DFT results

formula & space group & case & method & result \\
\hline
GeSe2 & Pbcn & - & DFT (PBEsol) & density of states within about 0.4 eV of the Fermi level 0.166 states/eV per atom \\
TaNi3AlGa & Pmma & - & DFT (r2SCAN) & density of states within about 0.4 eV of the Fermi level 0.650 states/eV per atom; energy relative to the Pmmm order 1.186 meV/atom \\
trilayer nickelate La-438 & - & at 2 GPa & DFT (r2SCAN) & density of states within about 0.4 eV of the Fermi level 0.214 states/eV per atom \\
Co2AgS4 & Fd-3m & - & DFT (PBEsol) & density of states within about 0.4 eV of the Fermi level 0.513 states/eV per atom \\
Ba2CuFeO3S & P4/nmm, No. 129 & -2.4% biaxial strain in the (100) plane & DFT-LDA & density of states within about 0.4 eV of the Fermi level 0.383 states/eV per atom; spin polarisation near the Fermi level -61.00 %; largest spin moment on one atom 3.455 μB \\
Co-Ni-Al compound CoNiAl12 & P-1, No. 2 & +2.4% uniaxial strain along [001] & WC & density of states within about 0.4 eV of the Fermi level 0.400 states/eV per atom \\
Sr-Pt-Ga compound SrPtGa & P213, No. 198 & - & DFT (r2SCAN) & density of states within about 0.4 eV of the Fermi level 0.469 states/eV per atom \\
Nb-Mn-Au compound Nb2Mn3Au & P63/mmc, No. 194 & - & DFT-LDA & density of states within about 0.4 eV of the Fermi level 1.029 states/eV per atom \\